Q: What does HSE06 hybrid DFT give for an extra hydrogen atom in an interstitial position near the Al₂O₃/SiC(0001) boundary (4H polytype) (2.5 Å into the 4H-SiC from interface 1, the Si face, (0001), of 4H-SiC against Al2O3, bonded to 1 C + 1 Si at charge +1, bonded to 3 Si at charge -1) (remark: one site in one model)?
A: The net magnetic moment (spin only) in charge state 0 is 1 μB, the net atomic charge on the H atom from IAO population analysis, charge state 0 is 0.01 e and the largest Hirshfeld atomic magnetic moment, on H, in charge state 0 is 0.27 μB.

Task: estimate the r²SCAN molecular dynamics result for the recoil ejection of SiCl from the surface of Si(111), with one Cl on each top Si atom (kick along the outward normal to the group SiCl as a whole, which has 3 Si-Si bonds to the surface and whose Si lies 2.06 Å below the highest atom, 1.15 nm² cell at 0 K, one trajectory after a recoil of 8.435 eV).
Answer: potential energy change at 10.17 fs 0.83 eV, potential energy change at 21.46 fs 2.55 eV, potential energy change at 36.68 fs 4.57 eV, potential energy change at 53.64 fs 5.83 eV, potential energy change at 78.43 fs 6.30 eV and potential energy change at 106.38 fs 7.07 eV

Q: What does LAK on r²SCAN geometries give for a Ga atom (bonded to 4 O; 2.24 Å from the defect) at an O vacancy holding one H (charge +1; as H on metal; the missing O was bonded to 3 In and 1 Ga; nearest metals In at 2.1 Å, In at 2.2 Å, Ga at 2.3 Å, In at 2.3 Å and Ga at 3.3 Å) in InGaZnO₄ with an amorphous structure (remark: such values missed their lab check; a learned potential made the glass)?
A: The ⁷¹Ga C_Q is -23.7 MHz.

Q: What does rev-vdW-DF2//r²SCAN+rVV10 give for the reaction Mo(CO)6 → Mo(CO)5* + CO at a full inhibitor layer of 2,2,6,6-tetramethyl-3,5-heptanedione (enol) (bound by Hthd + OH* → C11H19O2* + H2O; 1.4 per nm²), less one molecule per cell, on amorphous SiO₂ surface with an OH density of 4.1 nm⁻² (1.45 nm² cell) (remark: not checked against measurements; from a constrained structure, not a true saddle; one patch of a glass that a learned potential made; the slab has a lower form)?
A: The transition-state energy referenced to the reactants at infinite separation is 0.73 eV, the Ea from the adsorbed state is 1.42 eV and the ΔETS = ETS(with inhibitor) − ETS(without inhibitor), best site on each surface is 0.20 eV.

Task: estimate the transition-state theory on r²SCAN+rVV10 result for the reaction Si-N + NH3 → Si-NH2 + H-N of one molecule with one Si-N bond in amorphous-phase Si₄O₅N₂ (at one 1.71 Å bond picked as typical, with the attacked Si bonded to 1 O and 3 N, and the leaving N to 3 Si at angles of 113° and 119° to the bond) (remark: not checked against measurements; a learned potential made the glass; other bonds change too; may be several orders of magnitude too high; the attacked bond doesn't fully break; no tunnelling or back reaction).
Answer: common logarithm of the rate per bond in s⁻¹ at sorption equilibrium with 1 bar of gas at 25 °C -29.0

Task: estimate the HSE06 (partly with r²SCAN force constants) + T-matrix and Boltzmann transport result for interstitial Mg in beta-silicon nitride (charge +2, no free-carrier scattering, 1e20 defects/cm³) (remark: the same calculation in r2SCAN missed its lab check on dopants that give free carriers; the defect's scattering is probably a little low; this method makes the pure crystal's conductivity far too high; rough, as an atom is too loosely held to be harmonic).
Answer: average inverse phonon lifetime due to defects at 2 THz 0.60 ns⁻¹, average inverse phonon lifetime due to defects at 3 THz 65 ns⁻¹, average inverse phonon lifetime due to defects at 4 THz 6.6 ns⁻¹, average inverse phonon lifetime due to defects at 6 THz 35 ns⁻¹, average inverse phonon lifetime due to defects at 8 THz 68 ns⁻¹ and average inverse phonon lifetime due to defects at 12 THz 36 ns⁻¹

Task: estimate the transition-state theory on r²SCAN+rVV10 result for the reaction Zr(NMe2)4 → Zr(NMe2)3* + NMe2* (Zr(NMe2)4 = tetrakis(dimethylamido)zirconium) at a full inhibitor layer of acetic acid (bound by AcOH + OH* → C2H3O2* + H2O; 4.5 per nm²), less one molecule per cell, on hydroxylated m-ZrO₂(1̄11) surface (4.5 bridging OH/nm²) (1.33 nm² cell, gas at 10 Pa) (remark: not checked against measurements; from a constrained structure, not a true saddle; in the adsorbed product the ligand only bridges to the surface; the product can fall back, so it assumes a further step that takes 1 s; with estimated vibrations).
Answer: log₁₀ of the net reaction rate per surface site (s⁻¹) at 150 °C, side reactions ignored -18.4, log₁₀ of the net reaction rate per surface site (s⁻¹) at 250 °C, side reactions ignored -19.0 and log₁₀ of the net reaction rate per surface site (s⁻¹) at 350 °C, side reactions ignored -19.3

Task: estimate the a collision-limit estimate on ωB97M-V//PBE0-D3(BJ) result for the gas-phase reaction Sn(iPr)4 → Sn(iPr)3 + iPr (remark: not checked against measurements).
Answer: maximum possible log10 k∞ at 200 °C, k∞ in s⁻¹ -7.6, maximum possible log10 k∞ at 300 °C, k∞ in s⁻¹ -2.7 and maximum possible log10 k∞ at 400 °C, k∞ in s⁻¹ 0.8

Task: estimate the r2SCAN meta-GGA result for diffusion of the Sc vacancy along the coincidence interface of Al3Sc(111) with N-terminated WC-type TaN(0001) (matched at 1:4 surface cells, rotated by 0°, TaN strained by -1.6% and -1.6%) (remark: this method missed its lab check; an idealized interface).
Answer: activation energy for migration along [101̄] 2.70 eV, activation energy for migration along [1̄21̄] 2.70 eV, minimum migration barrier over directions, relative to the bulk value -1.18 eV and migration barrier in the easiest direction minus the bulk's, plus the segregation energy -1.85 eV

Task: estimate the r2SCAN meta-GGA result for an O atom (bonded to 2 In and 1 Ga; 2.61 Å from the defect) at an O vacancy holding two H (charge 0; as two H on metals; the missing O was bonded to 3 In and 1 Ga; nearest metals In at 2.2 Å, In at 2.2 Å, In at 2.2 Å, Ga at 2.3 Å and In at 3.1 Å) in amorphous In-Ga-Zn-O (In:Ga:Zn = 4:1:1) (remark: such values missed their lab check; a learned potential made the glass).
Answer: ¹⁷O quadrupole coupling constant (C_Q) 4.83 MHz and EFG asymmetry parameter η 0.43

Q: What does DD-RSH-CAM give for substitutional Hf on the Mo site in 2H-molybdenum ditelluride [P6₃/mmc]?
A: The 0–0 transition energy for hole capture starting from charge state -2 is 0.66 eV, the dFC (hole capture, initial charge state -2) is 0.07 eV, the peak photon energy emitted if hole capture by the -2 charge state is radiative is 0.59 eV and the PL FWHM (300 K, hole capture, initial charge -2) is 0.14 eV.

Q: What does DFT-LDA give for wurtzite AlN doped with 33.3% Lu on the cation sites ((0001) film at -2% biaxial strain, one quasi-random Al32Lu16N48 cell) (remark: not checked against measurements)?
A: The clamped static relative permittivity perpendicular to the c axis is 9.51 and the c-axis static dielectric constant, strain-clamped is 11.54.

Q: What does optB88-vdW//r²SCAN+rVV10 give for the reaction [C2H5O]* + Ru(tmm)(CO)3 → [C2H5O]Ru(tmm)(CO)2* + CO (Ru(tmm)(CO)3 = tricarbonyl(trimethylenemethane)ruthenium) at a full inhibitor layer of ethanol (bound by EtOH + OH* → C2H5O* + H2O; 4.1 per nm²) on amorphous TiO₂ surface with an OH density of 4.1 nm⁻² (1.46 nm² cell) (remark: not checked against measurements; an unconfirmed saddle; one patch of a glass that a learned potential made)?
A: The transition-state energy referenced to the reactants at infinite separation is 0.77 eV and the Ea from the adsorbed state is 1.62 eV.

Task: estimate the r²SCAN ΔSCF on HSE06 geometries result for an Al atom (bonded to 4 O at 1.75 to 1.84 Å; 1.1 Å into the amorphous Al2O3 from the interface) in a stack of In-terminated InP(001) capped with Al₂O₃ (remark: atoms' shifts narrowly missed their lab check; one small model of the interface; the frozen core made Al's shifts 12% off in test molecules).
Answer: Al 2p CLS vs. mean BE inside a-Al₂O₃ -0.21 eV

Task: estimate the r²SCAN+rVV10 result for the reaction Si-O + HCl → Si-Cl + H-O of one molecule with one Si-O bond in P-doped amorphous SiO2 (PSG) with eight Si atoms for every P atom (simulation cell Si₃₂P₄O₇₄) (at one 1.61 Å bond picked as typical, with the attacked Si bonded to 4 O, and the leaving O to 2 Si at an angle of 158° to the bond, before the molecule comes) (remark: the glass is a bond-switching model).
Answer: QTAIM charge of the attacked Si center 3.27 e and partial charge (Bader) on the leaving O -1.64 e

Q: What does HSE06 on r²SCAN geometries give for Si₃Ge (space group P-4m2) in which Sb replaces 6.25% of the Ge atoms (7.5×10²⁰ cm⁻³) (ordered alloy, periodic array of neutral dopants, at the undoped r2SCAN lattice, no spin-orbit coupling) (remark: not checked against measurements)?
A: The number of conduction electrons per impurity atom is 1 and the calculated host Eg without dopants is 0.908 eV.

Q: What does r²SCAN on rescaled PBEsol geometries give for an isolated [100] nanowire with a diameter of 1.25 nm, made of cubic Pt (platinum) [Fm3̄m] (32 atoms per repeat) (remark: this method missed its lab check on elements' work functions)?
A: The electron work function is 5.35 eV.

Q: What does RPBE on r²SCAN geometries give for dissolved Co in TiC [Fm-3m] (rich limits set by the pure elements or spontaneous vacancies, ignoring other compounds) (remark: the same calculation in r2SCAN missed its lab check; this route is in doubt)?
A: The Q (V_Ti mechanism, equilibrium, Ti-rich, from the most stable site) is 8.63 eV, the activation energy for C-vacancy-mediated diffusion at equilibrium under Ti-rich conditions, referenced to the most stable site is 2.38 eV, the activation energy for Ti-vacancy-mediated diffusion at equilibrium under C-rich conditions, referenced to the most stable site is 8.13 eV and the Q (V_C mechanism, equilibrium, C-rich, from the most stable site) is 3.88 eV.

Q: What does rev-vdW-DF2 give for adsorbed SiH₃SiH₂ on tetragonal MoSi₂(112) (Si termination, Si precoverage 16.9 nm⁻²) (1.24 nm² cell) (remark: the surface itself rearranges; the layer rearranges into a lower form than its reference; the layer has a lower arrangement that the search missed)?
A: The net Bader charge of the adsorbate is 0.03 e, the ΔΦ_ads is -0.18 eV and the ω_max of the adsorbate (harmonic) is 2153 cm-1.

Task: estimate the PBEsol on r²SCAN geometries result for Zr on Si's site at the antiphase boundary on (110) in SiC [F-43m] (after sliding sideways from the ideal structure, charge 0) (remark: not checked against measurements; the reference site may not be converged).
Answer: segregation energy at the site closest to the fault plane (negative = bound) 0.124 eV and segregation energy at the lowest-energy site near the fault (negative = bound) -0.584 eV

Q: What does B2GP-PLYP-D3(BJ)//ωB97X-D3(BJ) give for the gas-phase dissociation GeF4(OMe2) → GeF4 + Me2O (remark: not checked against measurements)?
A: The bond dissociation energy (BDE) at 0 K is 0.47 eV.

Task: estimate the optB88-vdW on rev-vdW-DF2 geometries result for an ordered monolayer of the aminosilane C10H17NSi (O-H* + R-SiMe2(NMe2) → O-SiMe2R* + HNMe2, R = phenyl) on hydroxylated α-Al₂O₃(0001) (15.3 bridging OH/nm²) (2.56 molecules per nm², 2 per cell) (remark: not checked against measurements).
Answer: ΔE_rxn per molecule (vs uncoated surface + gas, negative if favourable) -0.60 eV

Q: What does harmonic transition-state theory on rev-vdW-DF2 give for Al(CH₃)₂Cl(a) → Al(CH₃)₂(a) + Cl(a) on the Al-terminated (001) face of θ-CuAl₂ (remark: this method missed its lab check on barriers)?
A: The log10(kf/s⁻¹) at 200 °C is 8.1, the log10(kf/s⁻¹) at 300 °C is 8.8, the log10(kf/s⁻¹) at 400 °C is 9.3, the log10 of the reverse rate coefficient in s⁻¹ per surface site at 300 °C, for unit coverages of the reacting species is 12.0 and the log₁₀ of the surface reaction probability per collision from the gas phase at 300 °C is 0.0.

Task: estimate the ωB97X-D3(BJ) result for gaseous AlMe2(OSiH3) (name: dimethyl(siloxo)aluminium).
Answer: zero-point vibrational energy (ZPVE) 2.761 eV

Task: estimate the r²SCAN+rVV10 result for the reaction [C2H5O]* + HfCl4 → Cl* + [C2H5O]HfCl3 at a full inhibitor layer of ethanol (bound by EtOH + OH* → C2H5O* + H2O; 5.6 per nm²), less one molecule per cell, on Cu native-oxide surrogate, Cu₂O(100) with 5.6 bridging OH per square nanometer (1.43 nm² cell) (remark: not checked against measurements; other bonds change too).
Answer: reaction energy including product desorption, relative to the separated reactants -0.46 eV

Task: estimate the optB88-vdW//r²SCAN+rVV10 result for the reaction HfCpCl3 → Hf(C5H5)Cl2* + Cl* (HfCpCl3 = trichloro(cyclopentadienyl)hafnium) at a full inhibitor layer of acetic acid (bound by AcOH → C2H3O2* + ½ H2; 7.4 per nm²) on bare W(110) slab (1.48 nm² cell) (remark: not checked against measurements; the inhibitors move aside, over an unknown barrier).
Answer: transition-state energy referenced to the reactants at infinite separation 1.93 eV, Ea from the adsorbed state 2.63 eV and E(adsorbed products) − E(separated reactants) 1.07 eV

Q: What does transition-state theory on PBEsol with r²SCAN+rVV10's prefactor give for a single Ir adatom on bare AlN(10-10) (remark: the same calculation in r2SCAN+rVV10 missed its lab check on barriers; assumes that the spin changes freely along the path)?
A: The Γ_hop per path in the easiest direction at 25 °C is 950 s⁻¹, the Γ_hop per path in the easiest direction at 100 °C is 75000 s⁻¹, the Γ_hop per path in the easiest direction at 250 °C is 1.1e+07 s⁻¹ and the Γ_hop per path in the easiest direction at 400 °C is 1.7e+08 s⁻¹.

Task: estimate the DFT-LDA result for vacancy-compensated Gd-doped Pca2₁ ZrO₂, Gd on 6.25% of cation sites and vacancies on 1.56% of O sites (stress-free, one quasi-random Zr30Gd2O63 cell, uniform polarization reversal with oxygen crossing the cation planes, through Pbcm) (remark: not checked against measurements).
Answer: switching barrier Eb 144.0 meV per formula unit, energy of the switched state referenced to the as-built state, dopants staying on the same sites 15.4 meV per formula unit and spontaneous polarisation along c, taken as half the switched charge 68.1 μC/cm²

Q: What does ωB97X-D3(BJ) give for the bimolecular gas-phase exchange RuF₅ + AlH(CH₃)₂ → RuHF₄ + Al(CH₃)₂F?
A: The r_Ru–H (new bond in product 1) is 1.55 Å, the Mayer bond order (MBO) of the newly formed Ru–H bond in the first product is 0.93, the Hirshfeld charge q(Ru) in the first product is 0.88 e, the newly formed Al–F bond distance in product 2 is 1.67 Å, the Mayer bond index for the Al-F bond formed in the second product is 1.06 and the q(Al) (Hirshfeld, second product) is 0.65 e.

Task: estimate the ωB97M-V/SMD//B3LYP-D4 with no outer waters result for aqueous [Ga(C3H7NO2)(OH)(H2O)4]²⁺ (octahedral, singlet, ligand bound by 1 carboxyl O, protonated at amine N; ligand, in any protonation state: β-alaninate).
Answer: HOMO energy level (E_HOMO) -10.728 eV, LUMO level (possibly a diffuse orbital) 0.319 eV, solvation free energy (continuum model) -878.7 kJ/mol and dipole moment (origin at the center of mass) 11.12 D

Task: estimate the ωB97X-D3(BJ) result for gaseous MoCl2(PMe3)⁻ (sextet, anion of: dichloro(trimethylphosphine)molybdenum) (remark: a ground state's spin is unsure).
Answer: Hirshfeld charge q(Mo) -0.01 e, per-atom Cl Hirshfeld charge -0.49 e, Hirshfeld charge on the trimethylphosphine ligand -0.02 e, Hirshfeld spin on Mo 4.35, minimum Hirshfeld atomic spin population ρs(Cl) 0.14 and highest Cl Hirshfeld spin population 0.15

Q: What does harmonic transition-state theory on r²SCAN+rVV10//rev-vdW-DF2 give for the reaction Ir(CO)₃* → Ir(CO)₂* + CO* on Si-terminated IrSi(011) (axes b < a < c) (remark: the same calculation in rev-vdW-DF2 missed its lab check on barriers)?
A: The log10(kf/s⁻¹) at 200 °C is 6.1, the log10(kf/s⁻¹) at 300 °C is 7.3, the log10(kf/s⁻¹) at 400 °C is 8.2 and the log10 of the reverse rate coefficient in s⁻¹ per surface site at 300 °C, for unit coverages of the reacting species is 3.3.